Calculated properties

Calculations on rock-salt yttrium monocarbide with r2SCAN yield a formation enthalpy of -0.08 eV per atom.
Calculations on SnSr$_{4}$N$_{4}$ (P2$_{1}$/c) with r2SCAN yield a formation enthalpy of -0.70 eV per atom.